DFT results

Q: What does DFT-r2SCAN give for Ba₂Pt₂InSnGe₄ [P4mm, no. 99] (2 + 2 superlattice)?
A: The formation energy from the elements is -0.67 eV/atom.

Task: estimate the DFT (LDA) result for ZrHfCrSe [Amm2, no. 38] (1 + 1 superlattice) (remark: doubtful: it includes the strain energy of another functional's geometry).
Answer: formation energy from the elements -0.37 eV/atom

Q: What does SevenNet-l3i5 (machine-learned potential) give for Ti₂TaMoGeSi [P4mm, no. 99] (1 + 1 superlattice)?
A: The formation energy from the elements is -0.46 eV/atom.

Q: What does DFT-PBEsol give for NiPtCu6 [P4/nmm] (2 + 2 superlattice)?
A: The formation energy from the elements is -0.06 eV/atom.

Q: What does DFT-PBEsol give for Zr₄CuZnGa₂ [R3̄m, no. 166]?
A: The formation energy from the elements is -0.39 eV/atom.

Q: What does WC give for HgCu₂SbS₄ [I4̄2m, no. 121]?
A: The formation energy from the elements is -0.19 eV/atom.

Task: estimate the DFT-r2SCAN result for Ga4Se4TeS [Imm2] (1 + 1 superlattice).
Answer: formation energy from the elements -0.66 eV/atom

Task: estimate the LAK result for Ti2ON [P4/mmm] (remark: doubtful: it includes the strain energy of another functional's geometry).
Answer: formation energy from the elements -2.13 eV/atom